Task: estimate the r²SCAN+D4 result for O substituting for P (site 4 of 7) in In4Al3P7 (space group R3m) (1 in 21) (remark: doubtful: the moment doesn't fit the electron count, so bands are partly filled on this k-mesh).
Answer: total spin magnetic moment of the cell 0.875 μ_B and maximum spin magnetic moment on a single atom 0.054 μ_B

Task: estimate the HSE result for Ag₄Sr₂Te₃S (space group Amm2).
Answer: calculated VBM–CBM gap 1.33 eV

Task: estimate the r²SCAN result for Hf substituting for Zr in gamma-ZrH (space group P42/mmc) (25% Hf).
Answer: cell length a 3.239 angstrom, c 4.922 angstrom, average distance from the impurity site to the 4 nearest atoms 2.012 angstrom and relative change in mean atomic volume -1.616 %

Task: estimate the HSE result for the (100) facet of Al₂Ga₃Sb₅ (space group C2) (thickness t = 14.5 Å).
Answer: IP 5.14 eV